* C_i near the SiO2/4H-SiC(1-100) interface, 1.0 Å into the amorphous SiO2 from interface 2, bonded to 1 C + 1 O at charge +2, bonded to 1 C + 1 O + 1 Si at charge -2: HISS (remark: one site in one model; one charge is only metastable; includes a wider rearrangement of the stack; the defect moves or rebonds away from this site; not converged with the cell's size; the same calculation in HSE06 missed its lab check) trap energy ET − EV for the 0/-1 transition, with EV of 4H-SiC 4.40 eV